Calculations on an O atom (bonded to 1 Ga and 2 Zn; 3.70 Å from the defect) at an O vacancy holding one H (charge -1; as H on metal; the missing O was bonded to 2 Ga and 1 Zn; nearest metals Ga at 1.4 Å, Ga at 2.0 Å, Zn at 2.0 Å, Ga at 3.3 Å and Ga at 3.5 Å) in amorphous Ga-Zn-O with Ga:Zn = 1:1 with HSE06 on r2SCAN geometries (remark: such values missed their lab check; a learned potential made the glass; metals trap two of the electrons; includes a lasting rearrangement of the glass) yield a ¹⁷O C_Q of 4.21 MHz.
With HSE06 on r2SCAN geometries, we obtain for an O atom (bonded to 1 In and 2 Ga; 2.66 Å from the defect) at an O vacancy holding one H (charge -1; as H on metal; the missing O was bonded to 3 Ga; nearest metals Ga at 1.6 Å, Ga at 2.1 Å, Ga at 2.9 Å, In at 3.1 Å and In at 3.4 Å) in amorphous In-Ga-O with In:Ga = 1:2 (remark: such values missed their lab check; a learned potential made the glass; metals trap two of the electrons, and in HSE06 such forms are almost never as stable as charge +1; includes a lasting rearrangement of the glass) a ¹⁷O C_Q of 4.69 MHz.
Calculations on an O atom (bonded to 1 In, 1 Ga and 2 Zn; 2.91 Å from the defect) at an O vacancy (charge 0; the missing O was bonded to 2 Ga and 1 Zn; nearest metals Ga at 0.9 Å, Ga at 2.0 Å, Zn at 2.2 Å, Zn at 2.9 Å and Ga at 3.2 Å) in a-In–Ga–Zn–O with cation ratio In:Ga:Zn = 2:3:1 with LAK on r2SCAN geometries (remark: such values missed their lab check; a learned potential made the glass; includes a lasting rearrangement of the glass) yield a ¹⁷O C_Q of 2.72 MHz.
Calculations on an O atom (bonded to 1 Ga and 3 Zn at 1.88 to 2.42 Å) in amorphous Ga-Zn-O with Ga:Zn = 1:2 (non-defective cell, melt-quench realization 7) with r2SCAN with semicore states (remark: such values missed their lab check; a learned potential made the glass; the sign means little, as η is near 1) yield a ¹⁷O C_Q of 3.84 MHz.
Calculations on an O atom (bonded to 3 In; 3.19 Å from the defect) at an O vacancy holding one H (charge +1; as H on metal; the missing O was bonded to 3 In and 1 Ga; nearest metals In at 2.0 Å, In at 2.1 Å, Ga at 2.4 Å, In at 2.6 Å and In at 3.8 Å) in amorphous In-Ga oxide (In:Ga = 1:1) with LAK on r2SCAN geometries (remark: such values missed their lab check; a learned potential made the glass) yield a ¹⁷O C_Q of 4.42 MHz.
Calculations on an O atom (bonded to 4 In; 3.06 Å from the defect) at an O vacancy holding one H (charge -1; as H on metal; the missing O was bonded to 2 In and 2 Zn; nearest metals Zn at 1.7 Å, In at 1.8 Å, Zn at 2.0 Å, In at 2.4 Å and In at 3.5 Å) in a-In–Ga–Zn–O with cation ratio In:Ga:Zn = 2:1:3 with HSE06 on r2SCAN geometries (remark: such values missed their lab check; a learned potential made the glass; it may ionize in a larger cell; metals trap two of the electrons, and in HSE06 such forms are almost never as stable as charge +1) yield a ¹⁷O C_Q of 1.79 MHz.
Calculations on an O atom (bonded to 4 In at 2.10 to 2.38 Å) in amorphous In-Ga-O with In:Ga = 3:1 (non-defective cell, melt-quench realization 5) with r2SCAN with semicore states (remark: such values missed their lab check; a learned potential made the glass) yield a ¹⁷O C_Q of -3.02 MHz.
With r2SCAN meta-GGA, we obtain for an O atom (bonded to 4 Ga; 3.13 Å from the defect) at an O vacancy holding two H (charge +2; as one H on metal and a hydroxyl; the missing O was bonded to 3 Ga; nearest metals Ga at 1.9 Å, Ga at 1.9 Å, Ga at 3.1 Å, Ga at 3.8 Å and Ga at 3.9 Å) in amorphous In-Ga-O with In:Ga = 1:5 (remark: such values missed their lab check; a learned potential made the glass) a ¹⁷O C_Q of -2.25 MHz and an electric field gradient asymmetry parameter of 0.57.
With HSE06 on r2SCAN geometries, we obtain for an O atom (bonded to 3 In and 1 Zn; 2.90 Å from the defect) at an O vacancy holding one H (charge -1; as H on metal; the missing O was bonded to 3 In and 1 Zn; nearest metals In at 1.9 Å, In at 2.1 Å, In at 2.6 Å, Zn at 2.7 Å and In at 2.9 Å) in amorphous In-Zn oxide (In:Zn = 2:1) (remark: such values missed their lab check; a learned potential made the glass; it may ionize in a larger cell; metals trap two of the electrons, and in HSE06 such forms are almost never as stable as charge +1; the sign means little, as η is near 1) a ¹⁷O C_Q of 2.15 MHz.
With r2SCAN meta-GGA, we obtain for an O atom (bonded to 3 Ga; 3.08 Å from the defect) at interstitial H (charge +1; as a hydroxyl; nearest metals Ga at 2.4 Å, Ga at 2.4 Å, Ga at 2.8 Å, Zn at 2.9 Å and Ga at 3.0 Å) in amorphous Ga-Zn oxide (Ga:Zn = 5:1) (remark: such values missed their lab check; a learned potential made the glass) a ¹⁷O C_Q of 5.71 MHz and an electric field gradient asymmetry parameter of 0.21.
With r2SCAN meta-GGA, we obtain for an O atom (bonded to 1 In and 3 Zn; 1.66 Å from the defect) at interstitial H (charge -1; as a hydroxyl; nearest metals Zn at 2.4 Å, Zn at 2.4 Å, Zn at 2.7 Å, Zn at 2.7 Å and Zn at 3.0 Å) in amorphous In-Zn oxide (In:Zn = 1:5) (remark: such values missed their lab check; a learned potential made the glass; it may ionize in a larger cell; metals trap two of the electrons, and in HSE06 such forms are almost never as stable as charge +1; includes a lasting rearrangement of the glass) a ¹⁷O C_Q of 2.00 MHz and an electric field gradient asymmetry parameter of 0.73.
Calculations on an O atom (bonded to 4 In; 3.59 Å from the defect) at an O vacancy holding two H (charge +2; as one H on metal and a hydroxyl; the missing O was bonded to 2 In and 1 Zn; nearest metals Zn at 1.9 Å, In at 2.3 Å, In at 2.5 Å, Zn at 2.7 Å and In at 3.4 Å) in amorphous In-Zn-O with In:Zn = 5:1 with HSE06 on r2SCAN geometries (remark: such values missed their lab check; a learned potential made the glass) yield a ¹⁷O C_Q of 3.78 MHz.
With r2SCAN meta-GGA, we obtain for an O atom (bonded to 3 In and 1 Ga; 3.49 Å from the defect) at interstitial H (charge -1; as H on metal; nearest metals In at 1.8 Å, In at 1.8 Å, Ga at 3.0 Å, Ga at 3.1 Å and In at 3.3 Å) in amorphous In-Ga-O with In:Ga = 2:1 (remark: such values missed their lab check; a learned potential made the glass; usually not the lowest form at this charge) a ¹⁷O C_Q of 2.37 MHz and an electric field gradient asymmetry parameter of 0.46.
With LAK on r2SCAN geometries, we obtain for an O atom (bonded to 2 In and 1 Ga; to 3 In and 1 Ga without the defect; 3.84 Å from the defect) at an O vacancy (charge +2; the missing O was bonded to 2 In, 1 Ga and 1 Zn; nearest metals In at 2.3 Å, In at 2.3 Å, Ga at 2.3 Å, Zn at 2.4 Å and Ga at 3.6 Å) in amorphous In-Ga-Zn oxide (In:Ga:Zn = 3:2:1) (remark: such values missed their lab check; a learned potential made the glass; includes a lasting rearrangement of the glass) a ¹⁷O C_Q of 3.56 MHz.
Calculations on an O atom (bonded to 1 In, 1 Ga and 1 Zn at 1.88 to 2.19 Å) in a-In–Ga–Zn–O with cation ratio In:Ga:Zn = 2:1:1 (non-defective cell, melt-quench realization 8) with LAK on r2SCAN geometries (remark: such values missed their lab check; a learned potential made the glass) yield a ¹⁷O C_Q of 3.79 MHz.
Calculations on an O atom (bonded to 2 In and 2 Ga; 3.90 Å from the defect) at an O vacancy holding two H (charge +2; as one H on metal and a hydroxyl; the missing O was bonded to 2 In and 1 Zn; nearest metals In at 1.8 Å, Zn at 2.5 Å, Zn at 2.7 Å, In at 2.8 Å and Zn at 3.2 Å) in a-In–Ga–Zn–O with cation ratio In:Ga:Zn = 2:1:2 with r2SCAN meta-GGA (remark: such values missed their lab check; a learned potential made the glass; the structure isn't a minimum in HSE06; includes a lasting rearrangement of the glass; the sign means little, as η is near 1) yield a ¹⁷O C_Q of 1.46 MHz and an electric field gradient asymmetry parameter of 0.94.
With LAK on r2SCAN geometries, we obtain for an O atom (bonded to 4 Ga at 1.84 to 2.10 Å) in amorphous form of Ga2O3 (non-defective cell, melt-quench realization 6) (remark: such values missed their lab check; a learned potential made the glass) a ¹⁷O C_Q of -2.73 MHz.
Calculations on an O atom (bonded to 3 Ga; 3.72 Å from the defect) at interstitial H (charge -1; as a hydroxyl; nearest metals Ga at 2.5 Å, Zn at 2.5 Å, Ga at 2.5 Å, Ga at 2.7 Å and Ga at 2.8 Å) in amorphous Ga-Zn-O with Ga:Zn = 2:1 with HSE06 on r2SCAN geometries (remark: such values missed their lab check; a learned potential made the glass; metals trap two of the electrons) yield a ¹⁷O C_Q of 6.37 MHz.
With HSE06 on r2SCAN geometries, we obtain for an O atom (bonded to 1 In and 3 Zn; 3.21 Å from the defect) at an O vacancy holding one H (charge -1; as H on metal; the missing O was bonded to 1 In and 3 Zn; nearest metals Zn at 1.9 Å, Zn at 2.1 Å, Zn at 2.1 Å, In at 2.2 Å and Zn at 3.1 Å) in amorphous In-Zn-O with In:Zn = 1:3 (remark: such values missed their lab check; a learned potential made the glass; it may ionize in a larger cell; metals trap two of the electrons, and in HSE06 such forms are almost never as stable as charge +1) a ¹⁷O C_Q of 3.10 MHz.
Calculations on an O atom (of a hydroxyl; neighbours Zn at 2.02 Å (which has 4 O), Zn at 2.10 Å (4 O), Zn at 2.10 Å (4 O); H at 0.968 Å; 0.97 Å from the defect) at an O vacancy holding two H (charge +2; as one H on metal and a hydroxyl; the missing O was bonded to 1 Ga and 3 Zn; nearest metals Ga at 1.8 Å, Zn at 1.9 Å, Zn at 2.5 Å, Ga at 3.2 Å and Zn at 3.2 Å) in amorphous Ga-Zn-O with Ga:Zn = 1:5 with HSE06 on r2SCAN geometries (remark: such values missed their lab check; a learned potential made the glass) yield a ¹⁷O C_Q of -6.80 MHz and an electric field gradient asymmetry parameter of 0.40.
With LAK on r2SCAN geometries, we obtain for an O atom (bonded to 2 In and 1 Zn; 1.54 Å from the defect) at interstitial H (charge +1; as a hydroxyl; nearest metals Ga at 2.2 Å, Zn at 2.4 Å, Zn at 2.4 Å, Zn at 2.5 Å and In at 2.7 Å) in amorphous phase of InGaZnO4 (3 K/ps quench) (remark: such values missed their lab check; a learned potential made the glass) a ¹⁷O C_Q of 3.81 MHz.
Calculations on an O atom (bonded to 2 Ga and 2 Zn; 3.56 Å from the defect) at interstitial H (charge -1; as a hydroxyl; nearest metals Zn at 2.7 Å, Ga at 2.7 Å, Ga at 2.9 Å, In at 2.9 Å and Ga at 3.2 Å) in a-In–Ga–Zn–O with cation ratio In:Ga:Zn = 1:3:2 with LAK on r2SCAN geometries (remark: such values missed their lab check; a learned potential made the glass; metals trap two of the electrons, and in HSE06 such forms are almost never as stable as charge +1) yield a ¹⁷O C_Q of -2.78 MHz.
Calculations on an O atom (bonded to 1 In and 2 Ga; 3.68 Å from the defect) at an O vacancy (charge +2; the missing O was bonded to 2 In and 1 Ga; nearest metals In at 2.3 Å, Ga at 2.7 Å, In at 2.8 Å, Ga at 3.1 Å and Ga at 3.3 Å) in a-In–Ga–Zn–O with cation ratio In:Ga:Zn = 1:4:1 with r2SCAN meta-GGA (remark: such values missed their lab check; a learned potential made the glass) yield a ¹⁷O C_Q of 4.87 MHz and an electric field gradient asymmetry parameter of 0.72.
Calculations on an O atom (bonded to 1 Ga and 3 Zn; 3.57 Å from the defect) at an O vacancy holding two H (charge +2; as one H on metal and a hydroxyl; the missing O was bonded to 1 Ga and 3 Zn; nearest metals Ga at 1.6 Å, Zn at 2.1 Å, Zn at 2.1 Å, Zn at 2.6 Å and In at 3.4 Å) in amorphous In-Ga-Zn oxide (In:Ga:Zn = 1:3:6) with LAK on r2SCAN geometries (remark: such values missed their lab check; a learned potential made the glass) yield a ¹⁷O C_Q of -1.98 MHz.
Calculations on an O atom (bonded to 4 In; 2.62 Å from the defect) at an O vacancy holding one H (charge +1; as H on metal; the missing O was bonded to 4 In; nearest metals In at 2.1 Å, In at 2.1 Å, In at 2.4 Å, In at 2.5 Å and In at 3.5 Å) in amorphous In2O3 with LAK on r2SCAN geometries (remark: such values missed their lab check; a learned potential made the glass; the sign means little, as η is near 1) yield a ¹⁷O C_Q of -1.67 MHz.
Calculations on an O atom (bonded to 3 In; 3.56 Å from the defect) at an O vacancy holding one H (charge -1; as H on metal; the missing O was bonded to 3 In and 1 Ga; nearest metals Ga at 1.6 Å, In at 1.8 Å, In at 2.3 Å, In at 2.7 Å and In at 3.4 Å) in a-In–Ga–Zn–O with cation ratio In:Ga:Zn = 3:1:1 with HSE06 on r2SCAN geometries (remark: such values missed their lab check; a learned potential made the glass; metals trap two of the electrons, and in HSE06 such forms are almost never as stable as charge +1) yield a ¹⁷O C_Q of 5.02 MHz.
Calculations on an O atom (neighbours Ga at 1.80 Å (which has 4 O), Zn at 1.91 Å (4 O), Ga at 1.97 Å (4 O); 2.47 Å from the defect) at interstitial H (charge -1; as H on metal; nearest metals Ga at 1.6 Å, Zn at 2.1 Å, In at 2.8 Å, Zn at 3.0 Å and Zn at 3.2 Å) in a-In–Ga–Zn–O with cation ratio In:Ga:Zn = 1:2:1 with LAK on r2SCAN geometries (remark: such values missed their lab check; a learned potential made the glass; usually not the lowest form at this charge) yield a ¹⁷O C_Q of 4.85 MHz and an electric field gradient asymmetry parameter of 0.46.
With LAK on r2SCAN geometries, we obtain for an O atom (bonded to 2 In and 1 Zn; 3.49 Å from the defect) at interstitial H (charge -1; as H on metal; nearest metals Zn at 1.6 Å, Zn at 1.6 Å, In at 2.9 Å, In at 2.9 Å and In at 3.2 Å) in amorphous In-Zn-O with In:Zn = 1:1 (remark: such values missed their lab check; a learned potential made the glass; usually not the lowest form at this charge; includes a lasting rearrangement of the glass) a ¹⁷O C_Q of 5.19 MHz.
Calculations on an O atom (bonded to 2 In and 2 Zn; 2.88 Å from the defect) at an O vacancy holding one H (charge +1; as H on metal; the missing O was bonded to 3 Zn; nearest metals Zn at 1.7 Å, Zn at 1.8 Å, Zn at 2.7 Å, Zn at 2.9 Å and Zn at 3.2 Å) in amorphous In-Zn-O with In:Zn = 1:2 with LAK on r2SCAN geometries (remark: such values missed their lab check; a learned potential made the glass) yield a ¹⁷O C_Q of 4.85 MHz.
Calculations on an O atom (bonded to 2 In and 1 Ga; 2.54 Å from the defect) at interstitial H (charge +1; as a hydroxyl; nearest metals Ga at 2.5 Å, In at 2.6 Å, In at 2.6 Å, In at 2.9 Å and In at 3.1 Å) in a-In–Ga–Zn–O with cation ratio In:Ga:Zn = 5:1:3 with r2SCAN meta-GGA (remark: such values missed their lab check; a learned potential made the glass) yield a ¹⁷O C_Q of 4.95 MHz and an electric field gradient asymmetry parameter of 0.36.